Simulation summary

At the r²SCAN+rVV10 level, HfCl4 adsorbed on a full inhibitor layer of FC6H4NH2 (bound by FC6H4NH2 + OH* → C6H5NF* + H2O; 3.3 per nm²), less one molecule per cell, on amorphous HfO2 with 6.7×10¹⁴ OH/cm² (1.19 nm² cell) (remark: one patch of a glass that a learned potential made) shows a shortest distance from the molecule's Cl to the surface's Hf of 2.81 Å, a shortest distance from the molecule's Hf to an inhibitor's N of 2.30 Å, a shortest distance from the molecule's Hf to the surface's O of 2.08 Å, a height of the precursor's Hf above the undisturbed layer's top heavy atom of -3.0 Å and a net Bader charge of the adsorbed molecule of -0.16 e.